DFT results

HfO$_{2}$ (P4$_{2}$/nmc, No. 137) | PBE | elastic constant C11 364.9 GPa | elastic constant C12 230.5 GPa | elastic constant C13 56.90 GPa | elastic constant C33 277.1 GPa | elastic constant C44 6.59 GPa
BiCu$_{3}$ (Fm$\bar{3}$m, No. 225) | PET-MAD-S 1.6 (machine-learned potential) (remark: doubtful: the cell is unstable against strain in DFT) | elastic constant C11 92.13 GPa | elastic constant C12 108.2 GPa | elastic constant C44 -29.46 GPa
ordered TaGe$_{0.5}$Sn$_{0.5}$ (P3m1, No. 156) | PET-MAD-S 1.6 (machine-learned potential) (remark: doubtful: the cell is unstable against strain in DFT) | elastic constant C11 55.74 GPa | elastic constant C12 114.3 GPa | elastic constant C13 81.31 GPa | elastic constant C33 237.2 GPa | elastic constant C44 23.30 GPa
AlIn$_{2}$N$_{2}$Sb (P3m1, No. 156) | PBEsol (remark: doubtful: the cell is unstable against strain in DFT) | elastic constant C11 154.2 GPa | elastic constant C12 81.89 GPa | elastic constant C13 21.29 GPa | elastic constant C33 82.20 GPa | elastic constant C44 -49.12 GPa
CoCu$_{4}$Pt (R$\bar{3}$m, No. 166) | MACE-MPA-0 (machine-learned potential) | elastic constant C11 80.90 GPa | elastic constant C12 93.27 GPa | elastic constant C13 94.56 GPa | elastic constant C33 123.1 GPa | elastic constant C44 17.94 GPa
SZn (P4$_{2}$/mnm, No. 136) | WC | elastic constant C11 69.51 GPa | elastic constant C12 74.21 GPa | elastic constant C13 58.11 GPa | elastic constant C33 137.5 GPa | elastic constant C44 25.50 GPa
MnFePd3Ni3 (P-4m2) | SevenNet-l3i5 (machine-learned potential) | elastic constant C11 187.3 GPa | elastic constant C12 195.9 GPa | elastic constant C13 130.3 GPa | elastic constant C33 195.7 GPa | elastic constant C44 56.55 GPa
Mg2CuCd (Fm-3m), on the lattice of Mg2AuCd | SevenNet-0 (machine-learned potential) | elastic constant C11 43.62 GPa | elastic constant C12 43.95 GPa | elastic constant C44 16.88 GPa
LaBi (Fm-3m) | PET-OMAD-S (machine-learned potential) | elastic constant C11 110.6 GPa | elastic constant C12 23.86 GPa | elastic constant C44 -3.62 GPa
face-centered cubic Ta | PBEsol (remark: doubtful: the cell is unstable against strain in DFT) | elastic constant C11 107.3 GPa | elastic constant C12 251.7 GPa | elastic constant C44 50.58 GPa
Al$_{6}$CoPt$_{3}$ (P3m1, No. 156) | EAM (force field) | elastic constant C11 114.7 GPa | elastic constant C12 120.0 GPa | elastic constant C13 87.69 GPa | elastic constant C33 164.5 GPa | elastic constant C44 21.21 GPa
AuLiSnZn (F$\bar{4}$3m, No. 216) | PET-OMat-S (machine-learned potential) | elastic constant C11 48.39 GPa | elastic constant C12 60.62 GPa | elastic constant C44 6.48 GPa
AgInNi (P3m1, No. 156) | SevenNet-0 (machine-learned potential) | elastic constant C11 118.6 GPa | elastic constant C12 97.66 GPa | elastic constant C13 76.46 GPa | elastic constant C33 125.3 GPa | elastic constant C44 7.21 GPa
AsBrCd$_{2}$ (R3m, No. 160) | PBE+D3(BJ) (remark: doubtful: the cell is unstable against strain in DFT) | elastic constant C11 47.52 GPa | elastic constant C12 53.02 GPa | elastic constant C13 12.44 GPa | elastic constant C33 33.45 GPa | elastic constant C44 3.89 GPa
In2AgZn (Fm-3m) | PET-OMAD-S (machine-learned potential) | elastic constant C11 51.59 GPa | elastic constant C12 65.40 GPa | elastic constant C44 1.48 GPa
Na3ZnYSe4 (P-43m) | PET-OMat-S (machine-learned potential) | elastic constant C11 40.61 GPa | elastic constant C12 28.06 GPa | elastic constant C44 0.25 GPa